Computed values

BaZrAl4SiGe3 (Pm) was studied in RPBE (remark: doubtful: it includes the strain energy of another functional's geometry), where its energy of mixing from BaZrAl4Ge4 and BaZrAl4Si4 in the P2/m structure equals 4.009 meV/atom.